Calculated properties

InGaZnO₄ (amorphous), O atom (bonded to 2 In and 1 Ga; 2.76 Å from the defect) at interstitial H (charge -1; as H on metal; nearest metals Zn at 1.7 Å, Ga at 1.9 Å, In at 3.0 Å, In at 3.3 Å and Zn at 3.4 Å); DFT (r2SCAN) (remark: not checked against measurements; a learned potential made the glass; usually not the lowest form at this charge; without the cell's charged background, about 0.2 eV higher per unit of positive charge; with the core hole its sign may differ); O 1s binding energy shift in the initial-state approximation, relative to the O mean in the pristine film -0.26 eV; O 1s binding energy shift in the initial-state approximation, relative to the same atom without the defect -0.16 eV
InCl₂⁻ formation through loss of neutral PH₃ in DEA to gaseous InCl₂(PH₃); PBE0-D3(BJ)//ωB97X-D3(BJ) (remark: not checked against measurements); thermodynamic threshold (T = 0 K) -2.73 eV
Ta_Mo in Mo₃Si(110) (Si-terminated, site depth 4.1 Å); RPBE on rescaled rev-vdW-DF2 geometries (remark: the same calculation in rev-vdW-DF2 missed its lab check on pure metals); ΔE_sub (Ta from Ta(s), Mo to Mo(s)) -0.15 eV
[ZrF₄(H₂O)₄] dissolved in water, DD-8 geometry, singlet; B3LYP-D4/C-PCM with no outer waters; maximum harmonic frequency ω_max 3832 cm-1
hydrogenated amorphous silicon nitride (SiN:H) with 20% H (modelled as Si44N62H26), one CO molecule, at one cell's lowest site, centred 2.11 Å from the nearest atom of the undisturbed glass, closest contact C to H 2.05 Å; r2SCAN on r2SCAN+rVV10 geometries (remark: not checked against measurements; the glass is a bond-switching model; for the intact gas, which may also react with the glass); E(host + dissolved gas) − E(host) − E(free gas) 0.61 eV
electron-induced dipolar dissociation of gaseous YBr₂ into Br⁻ and YBr⁺; ωB97M-V//ωB97X-D3(BJ) (remark: not checked against measurements); thermodynamic threshold (T = 0 K) 7.50 eV
fcc Ni, substitutional vanadium dopant; RPBE (remark: this method missed its lab check); formation energy change ΔE_form for a -1.5% hydrostatic change in cell volume 21 meV; formation energy change ΔE_form for a +1.5% hydrostatic change in cell volume -20 meV; E_f(ε) − E_f(0) for biaxial strain ε = -2% in the (111) plane 40 meV; E_f(ε) − E_f(0) for biaxial strain ε = +2% in the (111) plane -36 meV; strain-induced shift in formation energy, uniaxial stress along [100], ε = -1% 3 meV; strain-induced shift in formation energy, uniaxial stress along [100], ε = +1% -4 meV
monoclinic ZrO₂(1̄11) hydroxylated to 4.5 bridged OH groups/nm², Cl atom (in ClF; bonded to F, and to 2 O of the surface) of reacted ClF3 (split into ClF (on O) and 2 × F (on Zr)), coverage 0.75 × 10¹⁴ cm⁻²; r2SCAN ΔSCF on r2SCAN+rVV10 geometries (remark: its lab check passed, but had no case like this; other products may be lower; less sure, as electrons probably drifted into a level that the hole pulls down); Cl 2p3/2 BE (vs. E_vac of the adsorbate-free surface, one-point calibration to experiment) 207.89 eV
gas-phase reaction Ti(CH3CH(CH3)O)4 → Ti(CH3CH(CH3)O)3(CH3CHO) + CH3; a collision-limit estimate on PBE0-D3(BJ) with Lindemann falloff (remark: not checked against measurements); log10 of the upper-bound first-order rate constant (s⁻¹) at 300 °C under 100 Pa of N₂ -10.2
(001)-oriented silicon with an otherwise bare 2×1 surface and rebonded SB step edges, reaction SiH2Cl* → SiHCl* + H* (decomposition of an adsorbed fragment; the group's H moves to a surface Si atom that is two bonds from its site, and its Si atom bonds to a surface Si atom that is bonded to its site) at two neighbouring rebonded atoms at a step's foot (Si-SiH2Cl and Si-Cl), A = 4.73 nm² per surface cell; rev-vdW-DF2//r2SCAN+rVV10 (remark: not checked against measurements; a bare dimer is flat rather than buckled in some state; its electronic state is in doubt; the steps were kept buckled, though a level form with spins is lower in some methods); E_rxn -0.56 eV; ΔE_r (product at best site found) -0.42 eV
cubic AlSc (Pm3̄m), Al_Sc; DFT (r2SCAN); relaxation volume V_rel calculated with a supercell of 108 lattice sites -5.4 Å3; net atomic charge of antisite Al from Bader analysis -0.21 e
rutile cell of 16 TiO₂ formula units with 2 Ti replaced with Al and 1 O atom removed, lowest arrangement found, (110) film at 0% biaxial strain, space group Fmm2, the ideal rutile cell's axes a ≤ b, single domain at 0 K and fixed strain; DFT (LDA) (remark: the same calculation in r2SCAN+rVV10 missed its lab check; functionals disagree on whether it's polar; for one orientation of the dopants; the cell is polar, so this may be a frozen ferroelectric's response; undoped rutile TiO2 comes out much too soft); out-of-plane dielectric constant between fields of ±1 MV/cm 88.1; field-induced polarization perpendicular to the film at 1 MV/cm, for the stiffer field polarity 7.40 μC/cm²; energy density ∫E dP on charging to 1 MV/cm in the stiffer of the two out-of-plane directions 3.38 J/cm³